When Al6N5As (#156) is calculated with PET-MAD-S 1.6 (machine-learned potential), the mean atomic volume is 12.2 Å³ per atom.